Simulation summary

Crystal; Space group; Case; Method; Remark; Result
Ti4Ir27Rh; Cmmm; -; optB88-vdW; -; near-Fermi-level density of states (DOS, window half-width ≈ 0.4 eV) 0.767 states/eV per atom
CaZnSO; Pmm2, #25; -; DFT (PBEsol); -; CBM effective mass 0.34 m₀
Ba2Pt(11-20); R-3m, #166; film 13.5 angstroms in thickness; HSE06 hybrid DFT; -; calculated bandgap energy 0.00 eV
MgHfPd2; P63/mmc, #194; neutral point defect Pd_{Mg}, 32 atoms per supercell; HSE03; -; near-Fermi-level density of states (DOS, window half-width ≈ 0.4 eV) 0.470 states/eV per atom
Ca2AuP; Cm, #8; -; DD-PBE0; -; calculated bandgap energy 0.84 eV
Y3Zn2Ga; P4/mmm, #123; neutral point defect O_{i}, 24 atoms per supercell; rev-vdW-DF2+U; -; near-Fermi-level density of states (DOS, window half-width ≈ 0.4 eV) 0.726 states/eV per atom
RhCo(001); P2/m, #10; film 6.3 angstroms in thickness; DFT (PBEsol); -; net magnetization 1.10 μB per atom
KRh2As2(100); I4/mmm, #139; film 7.9 angstroms in thickness; MS0; -; work function φ 4.12 eV
Sc5Sb4S(110); I4/mmm, #139; film 8.6 angstroms in thickness; r2SCAN+SOC; -; work function φ 3.92 eV
Ca4PdAu3Al4Ge4; R3m, #160; -; DFT (PBEsol); -; formation enthalpy -0.55 eV atom⁻¹
TbMn2Si2; I4/mmm, #139; point defect Mg_{Mn}, substitution level 1/10; PBEsol+DMFT; not the ground state; "largest long-lived d-shell local moment in the paramagnetic state 2.027 Bohr magnetons; largest unscreened (instantaneous) d-shell local moment 2.651 Bohr magnetons"
Cu5Ge; R32, #155; point defect As_{Ge}, substitution level 1/4; DFT (PBEsol); -; near-Fermi-level density of states (DOS, window half-width ≈ 0.4 eV) 0.299 states/eV per atom
BaRu2Ge2(100); Fddd, #70; film 7.9 angstroms in thickness; r2SCAN+SOC; -; near-Fermi-level density of states (DOS, window half-width ≈ 0.2 eV) 0.659 states/eV per atom
L12 AuCu3; Pm-3m, #221; point defect Pd_{Au}, substitution level 1/8; N12; doubtful; substitutional energy -0.35 eV
Hf3RhCu2; -; (110)-oriented slab, ~9 Å thick ({110} of the parent cubic lattice); DFT (PBEsol); -; work function φ 4.00 eV
Cs2Cu2Cd2Se3S; Cm, #8; -; vdW-DF-cx+U; doubtful: it includes the strain energy of another functional's geometry; formation energy referenced to the Cmme phases of CsCuCdSe2 and CsCuCdS2 1.765 meV atom⁻¹
Rh2InSi; P4/mmm, #123; neutral point defect V_{Rh}, 32 atoms per supercell; DFT (PBEsol); -; near-Fermi-level density of states (DOS, window half-width ≈ 0.4 eV) 0.362 states/eV per atom
NaCaIrH6; F-43m, #216; neutral point defect V_{H}, 72 atoms per supercell; r2SCANh; -; "calculated electronic gap between occupied and empty levels 1.813 eV; net μ_spin per cell 1 Bohr magnetons; largest on-site spin moment 0.129 Bohr magnetons"
Au5AgSb; P4/mmm, #123; -; HSE06 hybrid DFT; -; near-Fermi-level density of states (DOS, window half-width ≈ 0.4 eV) 0.304 states/eV per atom
BaSr2Mn2Si4O14; C2, #5; neutral point defect V_{Mn} (4-fold site), 46 atoms per supercell; mBEEF; -; "net μ_spin per cell 8.999 Bohr magnetons; largest on-site spin moment 3.706 Bohr magnetons"
CuIn(10-10); P6/mmm, #191; film 10.7 angstroms in thickness; BEEF-vdW; -; calculated bandgap energy 0.00 eV
HfZrS2Se2; P21/m, #11; free-standing 2D crystal, 4 layers thick; HISS; -; calculated direct gap E_g,dir 1.788 eV
ZrAuCu3Ni; R3m; -; HLE17; doubtful: the average over energy may be far from the value at the Fermi level itself, and can even change the other way; near-Fermi-level density of states (DOS, window half-width ≈ 0.4 eV) 0.420 states/eV per atom
NaMgSb(100); P4/nmm, #129; film 11.5 angstroms in thickness; r2SCAN meta-GGA; -; ionization potential 4.35 eV
InGaAl3P5(100); Imm2, #44; film 7.8 angstroms in thickness; sX-LDA; -; calculated direct gap E_g,dir 2.048 eV
Al7GaN4P4; P1, #1; -; HSE06 hybrid DFT; -; calculated bandgap energy 0.96 eV
GeO; -; point defect Al_{Ge} in a sheet, with 12.5% aluminum; HSE06 hybrid DFT; -; "vertical distance between the top and bottom atoms 2.276 Å; average bond length at the dopant site (3 nearest neighbors) 1.788 Å; change in the in-plane area per atom 1.783 %"
LaRuFeP2; I-4m2, #119; -; MACE-MPA-0 (machine-learned potential); -; frequency of the lowest Γ-point optical mode (negative values denote imaginary frequencies) 49.75 cm-1
Y3CuO6; P-1; -; SevenNet-l3i5 (machine-learned potential); -; bulk elastic modulus 136 GPa
ikunolite (Bi4S3); -; point defect Se_{S} (6-fold site), substitution level 1/12; SevenNet-0 (machine-learned potential); doubtful: it includes the strain energy of another functional's geometry; substitutional energy 0.00 eV
Ca2ZrPd9; P4/mmm, #123; point defect Co_{Pd} (site 3 of 4), substitution level 1/18; r2SCAN meta-GGA; -; "lattice constant a 4.075 Å; c lattice constant 12.03 Å; average bond length at the dopant site (12 nearest neighbors) 2.865 Å; ΔV/V (per-atom volumes) -0.515 %"
ScIrGa(001); Pnma, #62; film 15.0 angstroms in thickness; rMS-RPBEl; -; near-Fermi-level density of states (DOS, window half-width ≈ 0.2 eV) 0.584 states/eV per atom